Calculated properties

Within one-shot HSE06 on r²SCAN+rVV10 orbitals and geometries, a freestanding Hf0.5Zr0.5O2 membrane with (-111) faces and 8 cation layers, derived from the monoclinic P21/c polymorph (clean surfaces, Hf and Zr occupying alternate lattice planes) (remark: not checked against measurements) is found to have a surface formation energy (mean of both faces) of 1.1 J/m² and a ΔE_tot w.r.t. the bulk P21/c phase of 185.3 meV per cation.